Relaxed structures from a DFT study of these cases:
- a regular Si-Si bond with added 2 F near the interface of Si4O5N2 on Si(001)
- a regular Si-Si bond near the interface of Si4O5N2 on Si(001)

They can include metastable forms and reference structures, such as a clean host or a free molecule. Learned potentials proposed many of the starting structures, and made any amorphous part.

A periodic cell (F2H6N22O54Si154), relaxed in r2SCAN:
238
Lattice="11.5491 0 0 0 11.5491 0 -0.5436 -0.5228 28.8671" pbc="T T T"
O 10.883 7.261 0.132
O 0.387 11.28 0.265
O 3.294 11.313 0.329
Si 10.299 11.386 0.492
Si 2.196 3.547 0.649
Si 9.225 3.779 0.592
O 5.219 6.065 0.581
Si 4.55 7.54 0.639
Si 4.936 11.232 0.609
Si 9.448 7.427 0.982
Si 2.249 7.595 0.994
Si 4.982 3.422 1.112
Si 1.824 11.308 1.114
Si 9.583 1.752 1.83
O 5.514 8.081 1.842
Si 1.802 5.558 2.029
Si 9.547 9.556 1.956
Si 5.581 1.427 2.072
Si 5.606 5.42 2.082
Si 1.798 1.762 2.22
F 3.678 3.579 2.157
Si 9.407 5.498 2.212
Si 5.518 9.668 2.305
Si 1.824 9.404 2.391
Si 7.617 1.703 3.27
Si 11.355 1.834 3.43
Si 11.422 5.566 3.422
Si 7.616 9.652 3.392
Si 3.688 5.639 3.546
Si 7.483 5.648 3.471
Si 11.336 9.444 3.515
Si 3.709 1.669 3.628
Si 3.685 9.562 3.764
Si 7.502 3.649 4.737
Si 7.529 7.641 4.748
Si 7.595 -0.073 4.832
Si 11.359 7.497 4.823
Si 11.365 11.432 4.797
Si 3.712 3.683 4.925
Si 11.393 3.702 4.854
Si 3.708 7.542 4.926
Si 3.665 11.429 5.075
Si 9.486 -0.113 6.21
Si 1.758 3.689 6.242
Si 5.65 3.672 6.227
Si 9.427 3.702 6.16
Si 1.733 7.545 6.209
Si 9.43 7.548 6.17
Si 5.659 7.567 6.214
Si 5.677 11.417 6.242
Si 1.677 -0.111 6.259
Si 9.426 5.628 7.548
Si 9.459 9.487 7.541
Si 1.728 1.786 7.615
Si 5.639 1.767 7.602
Si 9.463 1.797 7.574
Si 1.748 5.632 7.587
Si 5.66 5.627 7.563
Si 1.712 9.485 7.552
Si 5.639 9.485 7.582
Si 3.686 1.755 8.922
Si 3.704 5.636 8.92
Si 11.36 5.635 8.935
Si 3.657 9.499 8.881
Si 7.553 9.494 8.937
Si 11.369 9.497 8.927
Si 7.547 1.761 8.952
Si 11.371 1.784 8.964
Si 7.543 5.632 8.96
Si 3.665 -0.162 10.289
Si 7.534 -0.152 10.335
Si -0.168 -0.15 10.327
Si -0.17 3.7 10.3
Si 3.69 3.68 10.262
Si 7.528 3.684 10.283
Si -0.167 7.59 10.282
Si 3.667 7.598 10.26
Si 7.541 7.582 10.294
Si 9.442 3.648 11.623
Si 1.777 3.663 11.638
Si 5.602 3.689 11.633
Si 9.471 7.61 11.639
Si 5.588 7.663 11.616
Si 1.771 -0.164 11.694
Si 5.57 -0.155 11.668
Si 9.463 -0.147 11.696
Si 1.754 7.563 11.66
Si 9.485 5.616 12.848
Si 5.54 5.698 12.852
Si 5.566 1.763 13.021
Si 1.76 5.59 12.965
Si 1.751 1.762 13.063
Si 9.447 1.768 13.064
Si 1.807 9.467 13.083
Si 5.619 9.528 13.115
Si 9.454 9.499 13.082
Si 7.519 5.779 14.044
Si -0.209 5.439 14.252
Si 3.696 5.677 14.312
Si -0.18 1.715 14.444
Si 7.482 1.729 14.385
Si 3.676 1.818 14.44
Si -0.148 9.424 14.403
Si 3.715 9.464 14.529
Si 7.559 9.629 14.518
Si 7.327 3.863 15.287
Si -0.124 7.366 15.527
Si 7.529 7.553 15.592
Si 3.611 3.812 15.75
Si -0.185 -0.231 15.811
Si 3.734 -0.096 15.817
Si -0.263 3.616 15.839
Si 3.732 7.478 15.874
Si 7.622 -0.011 16.059
Si 9.066 3.86 16.748
Si 5.621 4.45 16.799
Si 9.487 7.084 16.772
Si 5.776 6.803 16.945
Si 1.683 6.88 16.928
Si 1.746 0.179 17.025
H 1.732 1.678 17.042
Si 1.701 4.374 17.067
Si 5.58 -0.04 17.307
N 9.284 5.429 17.409
Si 9.68 -0.036 17.477
O 8.302 2.762 17.78
O 1.363 7.842 18.23
O 5.358 10.11 18.203
O 6.038 3.959 18.346
N 5.65 1.346 18.427
N 9.774 7.632 18.411
O 10.236 1.118 18.538
O 6.273 6.975 18.505
O 9.477 10.233 18.458
Si 6.898 2.605 18.605
O 1.979 3.71 18.551
Si 9.697 6.005 18.945
Si 1.837 -0.056 19.358
Si 9.383 8.934 19.415
O 11.128 5.437 19.456
Si 4.42 9.937 19.544
N 3.554 -0.106 19.608
O 3.409 8.664 19.561
Si 1.8 8.37 19.687
Si 4.536 1.317 19.785
Si 7.13 7.063 19.881
Si 10.861 1.321 20.042
N 1.038 1.485 19.953
Si 1.917 3.035 20.029
N 7.793 8.667 20
N 1.178 9.987 20.048
O 7.395 2.332 20.112
N 8.478 5.925 20.118
N 3.479 2.52 20.566
O 1.348 7.097 20.679
O 7.557 -0.293 20.779
Si 0.438 5.695 20.816
O 10.363 9.02 20.76
O 5.407 9.708 20.803
O 10.601 -0.008 20.918
O 10.137 2.502 20.895
H 6.138 6.837 20.931
O 1.319 4.289 20.974
Si 7.012 9.754 21.048
Si 7.042 1.187 21.228
Si -0.11 10.186 21.175
N 5.363 1.149 21.338
Si 9.001 5.651 21.728
N 10.739 5.857 22.025
H 2.892 0.514 22.079
Si 3.874 1.602 22.062
O 8.604 4.162 22.22
Si 9.238 2.679 22.26
O 7.988 1.65 22.454
O 8.095 6.722 22.543
O 7.314 9.296 22.585
O 0.539 10.344 22.663
O 5.62 7.471 23.338
Si 7.216 7.843 23.297
O 3.947 2.035 23.634
O 10.161 2.461 23.56
H 1.182 4.63 23.749
Si 10.952 6.134 23.716
O 10.813 7.721 24.067
Si 0.997 10.877 24.15
H 7.08 4.403 24.32
N 0.836 5.398 24.309
O 3.185 8.132 24.298
O 2.506 -0.083 24.363
O 9.616 5.537 24.443
O 0.053 0.557 24.583
Si 4.666 7.558 24.639
Si 3.58 1.02 24.892
Si 10.478 1.657 24.922
N 7.832 7.804 24.896
N 7.001 5.14 25.005
N 0.849 9.485 25.129
O 4.502 6.084 25.347
Si 8.355 6.139 25.27
Si 10.887 8.737 25.337
O 4.91 0.235 25.385
O 9.76 9.884 25.437
Si 2.156 8.481 25.526
O 9.218 0.874 25.563
N 5.353 8.632 25.794
O 10.995 2.749 25.98
Si 1.336 5.496 25.964
Si 7.035 8.851 26.018
N 7.248 10.57 26.032
O 3.076 1.945 26.118
Si 5.684 5.235 26.08
F 7.723 2.934 26.228
O 1.772 7.042 26.171
Si 8.888 10.999 26.239
O 2.506 4.454 26.401
Si 5.869 -0.128 26.657
N 5.173 3.691 26.708
O 10.864 7.891 26.709
O 2.917 9.334 26.656
N 8.834 6.15 26.906
Si 3.479 3.275 26.985
N -0.03 5.217 27.004
Si 4.417 9.066 27.153
Si 6.558 2.811 27.281
O 6.252 1.242 27.434
Si -0.464 3.582 27.354
O 6.267 6.063 27.358
Si 10.431 6.485 27.397
O 7.436 8.392 27.533
O 9.202 11.023 27.835
Si 7.602 6.805 27.918
N 5.059 10.484 27.868
O 0.68 2.85 28.217
O 9.733 3.513 28.239
O 4.368 7.856 28.195
H 1.178 7.351 28.514
N 3.262 3.001 28.677
O 7.18 3.288 28.716

A periodic cell (F2H6N22O54Si154, charge +2), relaxed in r2SCAN:
238
Lattice="11.5491 0 0 0 11.5491 0 -0.5436 -0.5228 28.8671" pbc="T T T"
O 10.923 7.258 0.183
Si 9.281 3.758 0.31
O 0.372 11.333 0.34
O 3.286 11.311 0.343
F 6.624 3.652 0.381
Si 10.273 11.379 0.513
Si 2.32 3.548 0.588
Si 4.93 11.239 0.609
O 5.136 5.986 0.717
Si 4.565 7.502 0.67
Si 9.461 7.419 0.985
Si 2.258 7.588 1.004
Si 5.186 3.395 1.062
Si 1.829 11.345 1.127
Si 9.498 1.78 1.758
O 5.545 8.087 1.839
Si 1.745 5.514 1.987
Si 9.522 9.542 1.977
Si 5.49 1.43 2.147
Si 9.233 5.426 2.092
Si 1.829 1.851 2.206
Si 5.334 5.339 2.26
Si 5.508 9.664 2.314
Si 1.791 9.404 2.393
Si 7.572 1.709 3.271
Si 11.316 1.876 3.349
Si 11.29 5.505 3.321
Si 7.594 9.648 3.409
Si 7.358 5.6 3.453
Si 11.306 9.451 3.516
Si 3.675 1.739 3.616
Si 3.483 5.618 3.597
Si 3.649 9.574 3.753
Si 7.478 7.61 4.726
Si 7.572 -0.068 4.836
Si 7.469 3.64 4.753
Si 11.334 3.701 4.832
Si 11.305 7.455 4.768
Si 11.337 11.458 4.765
Si 3.651 3.693 4.936
Si 3.631 7.552 4.943
Si 3.62 -0.088 5.057
Si 9.385 7.534 6.137
Si 1.633 -0.1 6.246
Si 9.464 -0.101 6.198
Si 1.692 3.68 6.232
Si 5.609 3.673 6.22
Si 9.391 3.693 6.163
Si 1.654 7.539 6.2
Si 5.609 7.555 6.195
Si 5.638 11.433 6.225
Si 9.4 5.626 7.538
Si 1.668 9.485 7.54
Si 9.432 9.48 7.511
Si 1.689 1.785 7.619
Si 5.596 1.771 7.602
Si 9.436 1.795 7.579
Si 1.709 5.624 7.58
Si 5.616 5.625 7.56
Si 5.593 9.486 7.556
Si 3.649 1.754 8.924
Si 7.513 1.762 8.944
Si 3.667 5.635 8.915
Si 7.512 5.634 8.944
Si 11.326 5.635 8.931
Si 3.62 9.496 8.867
Si 7.519 9.494 8.906
Si 11.326 9.498 8.918
Si 11.337 1.78 8.971
Si -0.192 -0.155 10.323
Si 3.638 -0.167 10.285
Si 7.508 -0.156 10.317
Si -0.19 3.701 10.298
Si 3.661 3.682 10.261
Si 7.504 3.687 10.273
Si -0.187 7.588 10.273
Si 3.64 7.596 10.251
Si 7.515 7.584 10.273
Si 9.419 3.647 11.619
Si 1.753 3.664 11.643
Si 5.58 3.689 11.628
Si 9.446 7.612 11.627
Si 5.568 7.663 11.607
Si 1.746 -0.169 11.696
Si 5.55 -0.16 11.663
Si 9.436 -0.152 11.685
Si 1.732 7.567 11.659
Si 9.472 5.619 12.838
Si 5.519 5.698 12.845
Si 5.553 1.764 13.014
Si 1.748 5.596 12.962
Si 1.74 1.758 13.06
Si 9.435 1.762 13.053
Si 1.796 9.464 13.088
Si 5.605 9.524 13.11
Si 9.439 9.497 13.074
Si 7.505 5.779 14.047
Si -0.222 5.442 14.255
Si 3.684 5.68 14.321
Si -0.192 1.708 14.447
Si 7.474 1.724 14.389
Si 3.665 1.812 14.446
Si -0.166 9.424 14.41
Si 3.707 9.462 14.537
Si 7.549 9.626 14.52
Si 7.319 3.861 15.283
Si -0.121 7.364 15.532
Si 7.526 7.55 15.594
Si 3.61 3.808 15.748
Si -0.181 -0.232 15.817
Si 3.733 -0.1 15.826
Si -0.258 3.616 15.832
Si 3.736 7.479 15.886
Si 7.623 -0.015 16.061
Si 9.064 3.856 16.756
Si 5.623 4.446 16.811
Si 9.489 7.077 16.789
Si 1.683 6.885 16.949
Si 1.747 0.168 17.047
H 1.721 1.666 17.042
Si 5.785 6.801 16.968
Si 1.708 4.369 17.085
Si 5.582 -0.044 17.325
N 9.295 5.421 17.417
Si 9.692 -0.035 17.503
O 8.302 2.751 17.768
O 1.365 7.853 18.238
O 5.369 10.101 18.206
O 6.049 3.949 18.346
N 5.656 1.34 18.434
N 9.785 7.625 18.418
O 6.303 6.958 18.516
O 9.491 10.223 18.461
O 10.245 1.125 18.551
Si 6.906 2.592 18.616
O 1.992 3.689 18.554
Si 9.717 5.997 18.961
Si 1.854 -0.065 19.39
Si 9.4 8.927 19.432
O 11.153 5.435 19.459
N 3.573 -0.115 19.616
O 3.425 8.655 19.557
Si 4.439 9.927 19.558
Si 1.817 8.368 19.704
Si 4.552 1.309 19.807
Si 7.155 7.048 19.903
N 1.056 1.475 19.965
Si 1.94 3.023 20.044
N 7.811 8.654 20.012
Si 10.877 1.319 20.062
O 7.419 2.317 20.113
N 8.506 5.912 20.138
N 1.199 9.981 20.081
N 3.5 2.511 20.583
O 1.375 7.088 20.683
O 7.573 -0.306 20.782
Si 0.465 5.687 20.824
O 10.384 9.01 20.769
O 5.427 9.692 20.813
O 10.605 -0.021 20.912
O 10.17 2.496 20.928
H 6.158 6.819 20.948
O 1.345 4.282 20.976
Si 7.033 9.743 21.066
Si 7.069 1.175 21.239
Si -0.099 10.185 21.201
N 5.388 1.144 21.35
Si 9.04 5.634 21.749
N 10.78 5.846 22.044
H 2.922 0.509 22.098
Si 3.904 1.597 22.09
O 8.638 4.15 22.245
Si 9.266 2.665 22.295
O 8.021 1.63 22.458
O 8.134 6.701 22.566
O 7.352 9.283 22.599
O 0.525 10.374 22.695
Si 7.265 7.831 23.315
O 5.672 7.455 23.357
O 10.173 2.445 23.607
O 3.981 2.022 23.664
H 1.307 4.671 23.742
Si 11.012 6.118 23.737
O 10.867 7.701 24.107
Si 1.007 10.897 24.181
H 7.097 4.429 24.34
N 0.907 5.391 24.329
O 3.24 8.14 24.307
O 2.517 -0.07 24.378
O 9.682 5.516 24.469
O 0.082 0.578 24.66
Si 4.714 7.548 24.652
Si 3.607 1.007 24.921
N 7.879 7.775 24.917
Si 10.491 1.666 24.981
N 7.104 5.062 25.127
N 0.889 9.492 25.148
Si 8.43 6.116 25.305
O 4.906 0.174 25.413
F 7.15 2.395 25.402
O 4.576 6.075 25.359
Si 10.936 8.73 25.365
O 9.797 9.871 25.448
Si 2.21 8.504 25.53
O 9.258 0.872 25.656
N 5.395 8.606 25.825
O 10.943 2.786 26.049
Si 1.43 5.519 25.974
Si 7.077 8.826 26.029
N 7.276 10.543 26.036
Si 5.736 5.226 26.127
O 3.126 1.931 26.166
O 1.848 7.064 26.185
Si 8.912 10.971 26.253
O 2.591 4.475 26.451
Si 5.89 -0.17 26.667
N 5.215 3.674 26.669
O 2.968 9.344 26.676
O 10.922 7.906 26.757
Si 6.632 2.676 26.875
N 8.905 6.146 26.943
Si 3.554 3.27 27.003
N 0.077 5.251 27.03
Si 4.455 9.023 27.181
O 6.256 1.205 27.443
Si -0.285 3.61 27.384
O 6.3 6.035 27.434
Si 10.501 6.492 27.436
O 7.474 8.378 27.547
O 7.895 3.206 27.76
Si 7.648 6.796 27.929
N 5.095 10.442 27.91
O 9.21 10.951 27.855
O 0.948 2.821 28.076
O 4.366 7.789 28.204
H 1.213 7.347 28.517
O 10.203 3.598 28.598
N 3.382 2.984 28.751

A periodic cell (F2H6N22O54Si154, charge +2), relaxed in r2SCAN:
238
Lattice="11.5491 0 0 0 11.5491 0 -0.5436 -0.5228 28.8671" pbc="T T T"
O 10.914 7.274 0.161
O 0.384 11.265 0.337
Si 5.38 2.648 0.374
Si 9.298 3.743 0.388
O 3.297 11.177 0.397
Si 4.403 7.388 0.526
Si 2.392 3.483 0.587
Si 10.293 11.364 0.552
O 5.016 5.868 0.688
Si 4.909 11.031 0.746
F 6.443 3.788 0.758
Si 9.469 7.427 0.997
Si 2.147 7.554 0.962
Si 1.822 11.266 1.166
Si 9.541 1.756 1.778
O 5.398 7.778 1.903
Si 1.841 5.457 1.968
Si 9.545 9.527 1.987
Si 9.346 5.431 2.096
Si 5.511 1.285 2.18
Si 1.848 1.795 2.167
Si 5.493 6.003 2.3
Si 1.788 9.345 2.417
Si 5.505 9.448 2.391
Si 7.612 1.657 3.266
Si 11.389 5.476 3.34
Si 11.355 1.849 3.365
Si 7.618 9.543 3.416
Si 7.492 5.585 3.464
Si 11.314 9.4 3.548
Si 3.678 1.733 3.593
Si 3.587 5.593 3.58
Si 3.644 9.489 3.795
Si 7.474 3.595 4.73
Si 11.373 3.671 4.833
Si 11.338 7.416 4.788
Si 7.533 7.559 4.791
Si 7.571 11.415 4.815
Si 11.365 11.429 4.757
Si 3.708 3.672 4.914
Si 3.649 7.49 4.996
Si 3.651 11.439 5.023
Si 9.411 3.667 6.147
Si 5.64 3.648 6.228
Si 1.737 3.664 6.222
Si 1.669 7.5 6.238
Si 5.639 7.516 6.229
Si 9.442 7.487 6.186
Si 1.669 11.424 6.231
Si 5.652 11.397 6.221
Si 9.481 11.407 6.178
Si 1.691 9.47 7.538
Si 9.46 9.458 7.521
Si 5.621 1.737 7.597
Si 1.722 1.763 7.602
Si 9.446 1.761 7.558
Si 1.732 5.588 7.601
Si 5.646 5.589 7.584
Si 9.417 5.578 7.561
Si 5.615 9.461 7.567
Si 3.672 1.733 8.921
Si 7.535 1.738 8.943
Si 3.688 5.607 8.933
Si 11.348 5.594 8.948
Si 3.638 9.475 8.872
Si 7.544 9.472 8.913
Si 11.358 9.481 8.925
Si 11.359 1.759 8.95
Si 7.535 5.6 8.969
Si -0.177 -0.167 10.324
Si 3.654 -0.186 10.286
Si 7.526 -0.177 10.325
Si -0.179 3.664 10.308
Si 3.682 3.652 10.271
Si 7.521 3.654 10.289
Si -0.172 7.568 10.275
Si 3.656 7.579 10.26
Si 7.534 7.565 10.285
Si 1.769 3.639 11.645
Si 9.435 3.625 11.63
Si 5.596 3.667 11.638
Si 5.582 7.649 11.611
Si 9.466 7.595 11.633
Si 1.763 -0.181 11.695
Si 5.564 -0.174 11.663
Si 9.454 -0.163 11.692
Si 1.745 7.546 11.662
Si 9.482 5.603 12.845
Si 5.536 5.684 12.849
Si 5.563 1.743 13.025
Si 1.756 5.573 12.966
Si 1.749 1.743 13.071
Si 9.442 1.748 13.07
Si 1.801 9.452 13.086
Si 5.617 9.512 13.115
Si 9.451 9.484 13.08
Si 7.515 5.771 14.042
Si -0.212 5.431 14.253
Si 3.694 5.664 14.312
Si -0.182 1.703 14.449
Si 7.48 1.716 14.391
Si 3.677 1.803 14.447
Si -0.153 9.416 14.41
Si 3.713 9.452 14.53
Si 7.559 9.618 14.519
Si 7.33 3.856 15.286
Si -0.123 7.357 15.533
Si 7.531 7.542 15.595
Si -0.181 -0.237 15.819
Si 3.74 -0.11 15.823
Si -0.26 3.61 15.841
Si 3.613 3.802 15.754
Si 3.734 7.468 15.874
Si 7.631 -0.022 16.064
Si 9.071 3.856 16.749
Si 5.625 4.447 16.799
Si 9.488 7.074 16.78
Si 1.687 6.876 16.934
Si 1.752 0.176 17.03
H 1.739 1.675 17.039
Si 5.779 6.798 16.952
Si 1.705 4.372 17.072
Si 5.591 -0.049 17.311
N 9.281 5.421 17.426
Si 9.689 -0.032 17.491
O 8.308 2.748 17.77
O 1.38 7.842 18.236
O 5.372 10.109 18.219
O 6.048 3.958 18.345
N 5.662 1.345 18.42
N 9.776 7.628 18.417
O 6.275 6.976 18.515
O 9.494 10.233 18.466
O 10.24 1.121 18.557
Si 6.908 2.604 18.6
O 1.978 3.716 18.561
Si 9.696 6.004 18.958
Si 1.846 -0.05 19.364
Si 9.396 8.934 19.419
O 11.124 5.435 19.477
N 3.563 -0.102 19.616
O 3.424 8.667 19.583
Si 4.434 9.941 19.56
Si 1.815 8.374 19.693
Si 4.548 1.321 19.773
Si 7.131 7.075 19.887
N 1.049 1.49 19.967
Si 1.926 3.041 20.037
N 7.803 8.673 20.009
Si 10.87 1.327 20.058
O 7.411 2.347 20.11
N 8.482 5.943 20.145
N 1.19 9.991 20.06
N 3.495 2.526 20.567
O 1.359 7.104 20.689
O 7.583 -0.279 20.773
Si 0.45 5.704 20.821
O 10.372 9.02 20.769
O 5.425 9.72 20.823
O 10.614 -0.002 20.939
O 10.154 2.507 20.928
O 1.329 4.298 20.99
H 6.15 6.857 20.952
Si 7.033 9.774 21.045
Si 7.061 1.199 21.219
Si -0.102 10.188 21.177
N 5.382 1.146 21.323
Si 9.012 5.668 21.745
Si 3.903 1.6 22.047
N 10.753 5.89 22.044
H 2.897 0.535 22.094
Si 9.243 2.69 22.279
O 8.624 4.182 22.256
O 7.993 1.662 22.458
O 8.104 6.712 22.613
O 7.363 9.331 22.593
O 0.541 10.342 22.68
Si 7.251 7.888 23.308
O 5.646 7.542 23.356
O 4.035 2.002 23.632
O 10.139 2.485 23.606
H 1.307 4.799 23.704
Si 10.978 6.198 23.719
O 10.813 7.786 24.087
Si 1.005 10.905 24.141
H 7.036 4.539 24.288
N 0.881 5.485 24.314
O 3.209 8.225 24.335
O 2.531 -0.087 24.366
O 9.672 5.589 24.495
O 0.087 0.602 24.584
Si 4.693 7.648 24.645
Si 3.573 1.042 24.88
N 7.824 7.839 24.936
Si 10.524 1.702 24.951
N 7.102 5.053 25.159
N 0.85 9.548 25.177
Si 8.402 6.175 25.307
O 4.571 6.168 25.352
Si 10.885 8.79 25.363
O 9.722 9.916 25.481
O 4.841 0.286 25.577
Si 2.17 8.562 25.558
O 9.306 0.936 25.696
F 7.033 2.13 25.652
N 5.373 8.702 25.834
O 3.001 2.047 26.013
O 11.057 2.809 25.994
Si 1.375 5.59 25.959
Si 5.713 5.308 26.116
Si 7.055 8.919 26.064
O 1.818 7.12 26.207
N 7.226 10.685 26.176
Si 8.906 11.056 26.308
O 2.559 4.579 26.463
N 5.144 3.763 26.649
O 10.878 7.934 26.734
O 2.942 9.361 26.731
Si 5.787 -0.112 26.821
Si 3.466 3.315 26.91
N 8.862 6.185 26.946
Si 6.514 2.796 26.975
N 0.035 5.283 27.009
Si 4.436 9.045 27.204
Si -0.275 3.628 27.354
O 6.277 6.07 27.445
Si 10.465 6.52 27.418
O 7.443 8.425 27.568
O 5.815 1.428 27.771
O 7.708 3.218 27.948
Si 7.628 6.838 27.947
O 9.217 11.012 27.898
N 5.075 10.426 28.012
O 0.97 2.904 28.087
O 4.417 7.793 28.228
O 10.127 3.534 28.468
H 1.118 7.354 28.482
N 3.417 2.796 28.606

A periodic cell (F2H6N22O54Si154), relaxed in r2SCAN:
238
Lattice="11.5491 0 0 0 11.5491 0 -0.5436 -0.5228 28.8671" pbc="T T T"
O 7.769 3.87 0.129
O 10.853 7.263 0.104
O 3.31 11.241 0.337
O 0.406 11.315 0.293
Si 5.247 3.016 0.476
Si 10.309 11.394 0.481
O 5.104 5.945 0.631
Si 4.476 7.453 0.556
Si 4.95 11.11 0.622
Si 2.207 3.55 0.662
Si 9.292 3.811 0.678
Si 9.426 7.413 0.961
Si 2.2 7.585 0.964
Si 1.849 11.321 1.12
Si 9.623 1.753 1.838
F 5.576 4.052 1.928
O 5.422 7.875 1.887
Si 9.546 9.545 1.932
Si 1.83 5.535 2.034
Si 5.512 1.348 2.061
Si 1.865 1.807 2.222
Si 5.534 5.796 2.243
Si 9.461 5.537 2.265
Si 5.515 9.525 2.307
Si 1.812 9.4 2.383
Si 7.598 1.701 3.223
Si 11.394 1.836 3.426
Si 7.619 9.614 3.377
Si 11.46 5.579 3.468
Si 7.522 5.693 3.513
Si 11.328 9.439 3.509
Si 3.747 1.738 3.579
Si 3.625 5.67 3.588
Si 3.676 9.561 3.755
Si 7.505 3.649 4.711
Si 7.579 -0.074 4.789
Si 11.38 7.514 4.848
Si 7.553 7.656 4.798
Si 11.382 11.432 4.787
Si 3.731 3.705 4.885
Si 11.403 3.696 4.86
Si 3.662 -0.074 5.028
Si 3.676 7.569 4.974
Si 9.425 3.702 6.149
Si 1.691 -0.111 6.248
Si 9.479 -0.111 6.176
Si 1.776 3.689 6.224
Si 5.662 3.685 6.207
Si 5.656 7.575 6.226
Si 9.453 7.556 6.201
Si 5.67 11.427 6.213
Si 1.722 7.567 6.26
Si 9.469 9.507 7.543
Si 1.742 1.789 7.604
Si 5.637 1.774 7.582
Si 9.46 1.793 7.556
Si 1.757 5.625 7.591
Si 5.661 5.628 7.563
Si 9.432 5.622 7.551
Si 1.721 9.51 7.576
Si 5.63 9.504 7.576
Si 3.694 1.759 8.918
Si 7.546 1.766 8.937
Si 11.374 1.787 8.946
Si 3.71 5.637 8.926
Si 11.365 5.628 8.936
Si 3.664 9.511 8.895
Si 7.553 9.505 8.928
Si 11.371 9.515 8.937
Si 7.546 5.633 8.958
Si 3.672 -0.151 10.296
Si -0.164 -0.134 10.33
Si 7.534 -0.144 10.33
Si -0.168 3.694 10.298
Si 3.695 3.679 10.264
Si 7.53 3.683 10.279
Si -0.163 7.594 10.275
Si 3.671 7.602 10.263
Si 7.542 7.589 10.286
Si 9.444 3.646 11.621
Si 1.779 3.66 11.637
Si 5.606 3.688 11.633
Si 9.473 7.613 11.633
Si 5.593 7.666 11.616
Si 1.775 -0.156 11.697
Si 5.575 -0.149 11.671
Si 9.464 -0.139 11.693
Si 1.755 7.566 11.659
Si 9.488 5.617 12.842
Si 5.543 5.699 12.85
Si 5.569 1.766 13.026
Si 1.761 5.59 12.962
Si 1.754 1.765 13.069
Si 9.448 1.771 13.068
Si 1.809 9.471 13.081
Si 5.622 9.531 13.115
Si 9.456 9.503 13.077
Si 7.523 5.778 14.042
Si -0.208 5.439 14.25
Si 3.697 5.676 14.309
Si -0.177 1.715 14.447
Si 7.484 1.729 14.389
Si 3.679 1.819 14.445
Si -0.146 9.427 14.402
Si 3.717 9.466 14.529
Si 7.562 9.633 14.517
Si 7.328 3.863 15.286
Si -0.122 7.366 15.524
Si 7.532 7.554 15.586
Si -0.184 -0.231 15.814
Si 3.735 -0.096 15.82
Si -0.261 3.616 15.842
Si 3.613 3.814 15.752
Si 3.732 7.478 15.871
Si 7.623 -0.01 16.064
Si 9.066 3.858 16.747
Si 5.624 4.45 16.801
Si 9.489 7.086 16.769
Si 5.778 6.803 16.938
Si 1.683 6.88 16.93
Si 1.747 0.173 17.032
H 1.732 1.672 17.046
Si 1.705 4.372 17.075
Si 5.579 -0.038 17.314
N 9.286 5.43 17.397
Si 9.682 -0.037 17.485
O 8.301 2.762 17.78
O 1.362 7.848 18.224
O 5.357 10.108 18.2
O 6.041 3.957 18.347
N 5.648 1.345 18.433
N 9.774 7.63 18.408
O 10.237 1.118 18.544
O 6.273 6.982 18.494
O 9.478 10.229 18.458
Si 6.899 2.602 18.612
O 1.989 3.7 18.554
Si 9.696 6 18.936
Si 1.84 -0.061 19.367
O 11.128 5.43 19.44
Si 9.383 8.929 19.417
Si 4.421 9.932 19.544
N 3.557 -0.11 19.611
O 3.409 8.659 19.555
Si 1.8 8.367 19.687
Si 4.538 1.314 19.799
Si 7.127 7.057 19.874
Si 10.865 1.315 20.049
N 1.042 1.478 19.957
Si 1.921 3.028 20.036
N 7.793 8.66 19.999
O 7.402 2.32 20.114
N 8.468 5.909 20.099
N 1.181 9.982 20.057
N 3.48 2.512 20.583
O 1.346 7.09 20.67
O 7.558 -0.303 20.784
Si 0.431 5.689 20.807
O 10.365 9.013 20.759
O 5.407 9.701 20.801
O 10.6 -0.018 20.916
O 10.152 2.492 20.913
H 6.127 6.827 20.915
O 1.313 4.284 20.97
Si 7.012 9.744 21.053
Si 7.049 1.178 21.235
Si -0.11 10.179 21.184
N 5.369 1.143 21.347
Si 8.987 5.638 21.711
N 10.725 5.857 22.003
H 2.9 0.497 22.085
Si 3.88 1.587 22.083
O 8.606 4.149 22.205
Si 9.246 2.672 22.273
O 8.001 1.636 22.457
O 8.085 6.721 22.509
O 7.306 9.28 22.588
O 0.53 10.343 22.673
O 5.595 7.463 23.314
Si 7.193 7.816 23.283
O 10.155 2.469 23.587
O 3.953 2.004 23.656
H 1.138 4.619 23.743
Si 10.926 6.141 23.692
O 10.796 7.728 24.038
Si 0.989 10.873 24.164
N 0.809 5.409 24.284
O 3.168 8.114 24.302
O 2.505 -0.107 24.372
O 9.601 5.529 24.421
H 7.191 4.188 24.534
O 0.041 0.551 24.602
Si 4.652 7.525 24.627
Si 3.567 1.003 24.923
Si 10.461 1.65 24.947
N 6.97 5.091 24.929
N 7.803 7.752 24.883
N 0.841 9.476 25.139
Si 8.316 6.086 25.245
O 4.503 6.06 25.33
Si 10.869 8.736 25.315
O 9.755 9.894 25.397
O 4.887 0.242 25.468
Si 2.145 8.467 25.529
O 9.183 0.882 25.572
N 5.34 8.604 25.777
Si 1.279 5.501 25.941
O 10.986 2.722 26.027
Si 5.663 5.14 26.043
Si 7.025 8.8 26.01
N 7.25 10.507 26.019
O 2.974 1.924 26.114
O 1.736 7.035 26.172
Si 8.872 10.987 26.225
O 2.412 4.441 26.391
F 7.52 3.168 26.62
Si 5.918 -0.144 26.683
N 5.056 3.662 26.662
O 10.816 7.881 26.681
O 2.914 9.283 26.686
Si 3.399 3.276 26.944
N 8.799 6.111 26.882
N -0.068 5.217 26.989
Si 4.431 9.035 27.142
O 6.499 1.148 27.412
Si -0.492 3.592 27.379
O 6.227 5.965 27.357
Si 10.383 6.475 27.367
O 7.391 8.318 27.528
Si 6.318 2.783 27.663
O 9.234 10.976 27.817
Si 7.556 6.724 27.896
N 5.079 10.438 27.884
O 4.424 7.816 28.202
O 0.617 2.87 28.302
O 9.731 3.571 28.283
H 1.101 7.321 28.496
N 3.18 2.957 28.682
